Simulation summary

Within PET-OMat-S (machine-learned potential), Hg3SeTe2 (P3m1) is found to have a formation enthalpy of -0.16 eV per atom. Within PBE, Hf<sub>2</sub>O<sub>8</sub>ScTa (I-4) (remark: doubtful) is found to have a formation enthalpy of -3.31 eV per atom.